DFT results

crystal, space group, system, method, result
orthorhombic ZrNiGe, Pnma, "(010) slab, 3.9 Å thin film", r2SCAN+rVV10, density of states within about 0.2 eV of the Fermi level 0.522 states/eV per atom
tetragonal Mn4RhCo3, I4/mmm, "(100) slab, 8.1 Å thin film", BEEF-vdW, density of states within about 0.2 eV of the Fermi level 1.109 states/eV per atom; spin polarisation near the Fermi level 24.38 %; largest spin moment on one atom 3.491 μB
rhombohedral Mo2CoNiSi2, R3m, "(11-20) slab, 7.7 Å thin film", DFT (PBEsol), density of states within about 0.2 eV of the Fermi level 0.940 states/eV per atom
Sc5Sb4S, I4/mmm, "(110) surface, 8.6 Å film", DFT (r2SCAN), density of states within about 0.2 eV of the Fermi level 0.306 states/eV per atom
monoclinic Y2IrNi, P21/m, "(010) slab, 6.1 Å thin film", DFT (r2SCAN), density of states within about 0.2 eV of the Fermi level 0.728 states/eV per atom
tetragonal Sc2RuZn2, I4/mmm, "(110) slab, 9.1 Å thin film", DFT (r2SCAN), density of states within about 0.2 eV of the Fermi level 0.567 states/eV per atom
tetragonal V2NiCu, P4/mmm, "(110) slab, 5.3 Å thin film", r2SCAN+rVV10, density of states within about 0.2 eV of the Fermi level 1.164 states/eV per atom
L12 TiAl3, Pm-3m, "(111) surface, 6.8 Å film", DFT (LDA), density of states within about 0.2 eV of the Fermi level 0.577 states/eV per atom